Computed values

Compound	Symmetry	Method	Remark	Result
Zn2GeTe4	I-4, no. 82	WC	-	direction-averaged hole mass m_h (harmonic mean) 0.152 m_0
B3GaN4	P3m1, no. 156	GGA-PBEsol	-	direction-averaged hole mass m_h (harmonic mean) 0.914 m_0; Hill shear modulus 233.2 GPa; modulus of elasticity (Hill average) 556.8 GPa; elastic stiffness c11 608.5 GPa; elastic stiffness c12 138.2 GPa
SnSiGe4N8	Pm, no. 6	HSEsol+SOC	doubtful	direction-averaged hole mass m_h (harmonic mean) 1.949 m_0
CdMg4O5	I-4m2, no. 119	mTASK	doubtful	direction-averaged hole mass m_h (harmonic mean) 1.958 m_0
K3TaTe4	I-43m, no. 217	SCAN+rVV10	-	direction-averaged hole mass m_h (harmonic mean) 0.668 m_0
Sn3S5Se	P31m, no. 157	rVV10	-	direction-averaged hole mass m_h (harmonic mean) 0.665 m_0; Hill shear modulus 19.99 GPa; modulus of elasticity (Hill average) 50.60 GPa; elastic stiffness c11 110.4 GPa; elastic stiffness c12 32.07 GPa
Na2YBiTe4	P2/m, no. 10	r²SCAN	-	direction-averaged hole mass m_h (harmonic mean) 0.389 m_0
CaSn2Se3	P-3m1, no. 164	r2SCAN+SOC	-	direction-averaged hole mass m_h (harmonic mean) 0.157 m_0
Sr3Bi2Se6	R-3m, no. 166	TASK	-	direction-averaged hole mass m_h (harmonic mean) 0.695 m_0
Au2Sc2SeS3	Cm, no. 8	TASK	-	direction-averaged hole mass m_h (harmonic mean) 0.886 m_0
NbRhGe	F-43m, no. 216	r²SCAN	-	direction-averaged hole mass m_h (harmonic mean) 0.427 m_0
Cs3SbTe3	R3m, no. 160	HSE	doubtful	direction-averaged hole mass m_h (harmonic mean) 1.156 m_0
Li2CdCl2Br2	Cmmm, no. 65	PBEsol+D3(BJ)	doubtful	direction-averaged hole mass m_h (harmonic mean) 0.631 m_0
SiGe3N4	Pm	GGA-PBEsol	-	direction-averaged hole mass m_h (harmonic mean) 0.332 m_0; Hill shear modulus 63.90 GPa; modulus of elasticity (Hill average) 154.4 GPa; maximum phonon frequency at Γ (simulation cell) 912.2 cm⁻¹; ΔE_mix vs. Pnnm SiN and Pnnm GeN 1.581 meV atom⁻¹; ν_H 0.208
YGaSe3	R3m, no. 160	rev-vdW-DF2	doubtful: the gap is so narrow that the bands may be inverted	direction-averaged hole mass m_h (harmonic mean) 0.455 m_0
ScInAl2N4	R-3m, no. 166	GGA-PBEsol	-	direction-averaged hole mass m_h (harmonic mean) 0.689 m_0; Hill shear modulus 147.9 GPa; modulus of elasticity (Hill average) 363.6 GPa; elastic stiffness c11 442.5 GPa; elastic stiffness c12 130.2 GPa